Computed values

Task: estimate the DFT-r2SCAN result for Pt<sub>2</sub>VSnSe<sub>8</sub> (space group No. 10).
Answer: magnetic moment per atom 0.11 μB per atom

Q: What does PET-OMat-S (machine-learned potential) give for ordered CdS<sub>0.75</sub>Se<sub>0.25</sub> (space group No. 7)?
A: The E<sub>form</sub> is -0.64 eV atom⁻¹.

Q: What does DFT-PBEsol give for ordered Hg<sub>0.5</sub>Zn<sub>0.5</sub>Se (space group No. 6)?
A: The V/N is 25.5 Å3/atom.

Q: What does HISS give for Fe2PdAl2B2 (space group Cmmm) (-2.4% biaxial strain in the (001) plane)?
A: The magnetic moment per atom is 0.58 μB per atom.